First-principles data

We ran DFT-r2SCAN on F on O's site next to interstitial H in α-quartz GeO2 [P3121] (remark: F_O–H_i(-2) has rearranged away from the named sites; the host may rearrange around F_O–H_i(-2); at or just beyond a band edge in HSE06) and found that its charge-state transition level (0/−2) referenced to the VBM is 4.63 eV.
We ran DFT-r2SCAN on a beta-lanthanum scandium borate(01-12) slab [R32, rhombohedral] (terminated by a half layer of O over ScB, a half layer of O and O) and found that its energy of occupied surface states above the valence band maximum is 0.36 eV, its unoccupied surface-state position below the conduction band edge is 0.31 eV and its directionally averaged tensile surface stress is 1.1 N/m.
We ran DFT-r2SCAN on an orthorhombic-I hafnium(IV) oxide(010) slab [Pbca, orthorhombic] (terminated by O over Hf, O and O) and found that its energy of occupied surface states above the valence band maximum is 0.48 eV and its directionally averaged tensile surface stress is -1.0 N/m.
We ran DFT-r2SCAN on a β-dimagnesium diphosphate(010) slab [C2/m, monoclinic] (terminated by Mg over 2 O) and found that its surface relaxation Δz of the outer Mg atoms (relative to the slab center, outward positive) is -0.28 Å.
We ran r²SCAN+rVV10 on HgGa₂Se₂ [R-3m, rhombohedral] and found that its energy above the ground-state hull is 49 meV atom⁻¹, its cohesive energy per atom is 2.93 eV/atom, its crystal density is 6.28 g cm⁻³ and its formation energy with SOC is -0.475 eV/atom.
We ran DFT-HSE06 on an yttrium polyphosphate(10-1) slab [P2₁/m, monoclinic] (terminated by 2 O over 2 O (out of P₂O₂), O, 2 P (out of P₂O₂), PO, 2 O and 2 O, from the bulk band edges) and found that its ionization potential (IP) is 11.1 eV.
When the (001) surface of Ge2SeS [P21/m] (ending in Ge over Se) is calculated with r²SCAN+rVV10, the surface formation energy is 0.2 J/m².
When a rock-salt yttrium monobismuthide(100) slab [Fm-3m, cubic] (terminated by YBi over YBi) is calculated with r²SCAN+rVV10, the surface formation energy is 0.7 J/m².
We ran r²SCAN+rVV10 with HSE06 band edges on Ba on Rb's site in Cs2RbGe2Br7 [C2/m] and found that its charge-state transition level (+1/0) referenced to the VBM is 1.76 eV and its charge-state transition level (+1/0) under the CBM is 0.01 eV.
We ran r²SCAN+rVV10 with HSE06 band edges on a N atom occupying a Te lattice site (N_Te) in Cd₃BeTe₄ [P-43m, cubic] (in the growth that favours it most) and found that its defect formation energy of the +1 charge state for EF at the valence band edge is 4.97 eV, its defect formation energy of the 0 charge state for EF at the valence band edge is 4.42 eV and its defect formation energy of the -1 charge state for EF at the valence band edge is 4.54 eV.
When a Li atom occupying a Mg lattice site (Li_Mg) in magnesium orthovanadate [R-3m, rhombohedral] is calculated with DD-RSH-CAM (remark: further charges may be stable), the charge-state transition level (0/−1) referenced to the VBM is 2.11 eV and the charge-state transition level (0/−1) under the CBM is 4.81 eV.
We ran PBE0 on the vacancy-C pair (V_O–C_O) in cubic diindium trioxide (remark: C_O–v_O(+8) may not be converged; C_O–v_O(+6) may not be converged; the host may rearrange around C_O–v_O(+8)) and found that its charge-state transition level (+8/+6) referenced to the VBM is 1.16 eV.